DFT results

strontium tin bromide SrSnBr₄ [P4/nmm, No. 129] by LDA => hole mass (harmonic mean over directions) 1.022 m_e
hexagonal close-packed osmium by r2SCAN (remark: without LO-TO splitting) => highest zone-center phonon frequency 219 cm-1